DFT results

formula  symmetry  system  theory  result
zinc blende aluminum monophosphide  F-43m, No. 216  (110) slab, 9.7-Å-thick slab  PBE  CBM depth below vacuum 4.66 eV
LaZnO2  P4/mmm, No. 123  -  PBEsol  cell volume per atom 13.5 Å³/atom